Simulation summary

Task: estimate the r2SCAN+rVV10 result for a Hf3AlN(001)/Cr2AlC(0001) junction.
Answer: work of separation 4.22 J/m², shortest distance across 2.46 Å and contact potential -0.684 eV

Q: What does a dielectric-dependent hybrid+SOC give for PbTiO3/SrSnO3 on Ba0.5Ca0.5Hf0.5Ti0.5O3(001) (remark: this method failed a lab check: barrier for electrons)?
A: The electron barrier from the first layer into the second is 0.349 eV.

Q: What does DFT-r2SCAN give for rhombohedral La2MgNi16 (No. 160)?
A: The volume is 13.0 Å³ per atom.

Task: estimate the r2SCAN+rVV10 with HSE06 band edges result for WS2 on PtTe2.
Answer: electron barrier from the lower sheet into the upper 0.138 eV

Task: estimate the r2SCAN+rVV10 with HSE06 band edges result for Fd-3m MgAl2O4(100) on I-4 ZnGa2Se4(001), fit 2.
Answer: valence offset (film less substrate) -3.55 eV and conduction offset (film less substrate) 1.29 eV

Task: estimate the HSE06+SOC result for the junction between InGaN (25% In) and AlN on GaN(0001).
Answer: electron barrier from the first layer into the second 2.02 eV, calculated first layer's gap 2.30 eV and calculated second layer's gap 5.08 eV

Task: estimate the DFT-r2SCAN result for rhombohedral TiNbC2 (No. 166).
Answer: density 6.39 g/cm³, energy above competing phases 7 meV/atom, cohesive energy 7.43 eV/atom and states at Fermi level 0.30 per eV per atom

Task: estimate the r2SCAN+rVV10 result for P4/mmm MnAl(001) on Fd-3m ZnAl2O4(110), fit 2 (remark: this method failed a lab check: work of separation).
Answer: work of separation 1.68 J/m²

Q: What does HSE06+SOC give for Si0.625Ge0.375/Si0.3125Ge0.6875 on Si0.3125Ge0.6875(001)?
A: The electron barrier from the first layer into the second is 0.311 eV, the hole barrier from the first layer into the second is -0.184 eV, the calculated first layer's gap is 0.805 eV and the calculated second layer's gap is 0.931 eV.

Task: estimate the r2SCAN+rVV10 result for bilayer NbS2 (remark: this method failed a lab check: work of separation).
Answer: work of separation 0.367 J/m²

Q: What does r2SCAN+rVV10 with HSE06 band edges give for the cubic GeTe(100)/MgO(100) interface?
A: The valence offset (film less substrate) is 1.88 eV and the conduction offset (film less substrate) is -4.53 eV.

Q: What does HSE06 with r2SCAN's spin-orbit shift give for InOBr/GeS bilayer?
A: The calculated lower sheet's gap is 2.38 eV and the calculated upper sheet's gap is 3.65 eV.

Task: estimate the r2SCAN+rVV10 with HSE06 band edges result for Fm-3m Al(111) on P-3m1 Pr2O3(0001) (remark: this method failed a lab check: a barrier's change between two metals on one substrate; 4f levels left out).
Answer: electron barrier 1.58 eV and hole barrier 3.61 eV

Task: estimate the DFT-r2SCAN result for CoZn on amorphous HfO2 (remark: a learned potential made the glass; this method failed a lab check: effective work function on HfO₂).
Answer: effective work function 3.82 eV

Task: estimate the r2SCAN+rVV10 with HSE06 band edges result for a ScSi(001)/Ca3BN3(110) Schottky contact (remark: this method failed a lab check: a barrier's change between two metals on one substrate).
Answer: electron barrier -0.164 eV and hole barrier 1.46 eV

Task: estimate the r2SCAN+rVV10 result for a Pm(0001)/YVO4(100) junction.
Answer: shortest distance across 2.36 Å and interface dipole -1.07 eV